{"compound": "carbon", "space_group": "Fd-3m, no. 227", "system": "point defect Co_{C}, charge -2, spin 3/2, about Td symmetry, nucleus: C with 3 C at 1.49 Å and 1 Co at 1.78 Å, 1.78 Å from the atom with the most spin, mean of 4 alike", "method": "DD-PBE0 on HSE06 geometries", "¹³C Fermi contact term a [MHz]": -4.51, "axial component b of the carbon-13 hyperfine tensor (A∥ = a + 2b) [MHz]": 5.95, "spin-up minus spin-down electron count in the atom's Voronoi cell [electrons]": 0.129}
{"compound": "4H-silicon carbide", "space_group": "P63mc, no. 186", "system": "point defect Pt_{Si}, 4H polytype, charge -1, spin 3/2, on the hexagonal site of Si, about C3v symmetry, nucleus: C with 3 Si at 1.84 Å and 1 Pt at 2.09 Å, 2.09 Å from the atom with the most spin", "method": "r2SCAN on HSE06 geometries", "remark": "in a test radical the isotropic part was over 25% off the all-electron value", "¹³C Fermi contact term a [MHz]": 17.9, "axial component b of the carbon-13 hyperfine tensor (A∥ = a + 2b) [MHz]": 6.41}